DFT results

Rb3NaMg4F12 (Im-3m); PBE (remark: doubtful); directional harmonic mean hole mass ⟨1/m_h*⟩⁻¹: 2.646 m_e
SnCSi22 (P1); mBJ (remark: doubtful); directional harmonic mean hole mass ⟨1/m_h*⟩⁻¹: 0.297 m_e
ordered GeSe₀.₅Te₀.₅ (Cm, #8); PBEsol (remark: doubtful); directional harmonic mean hole mass ⟨1/m_h*⟩⁻¹: 0.075 m_e
W₄S₃O₅ (Cm, #8), 2D form, 2 layers; PBE+D3(BJ); directional harmonic mean hole mass ⟨1/m_h*⟩⁻¹: 0.760 m_e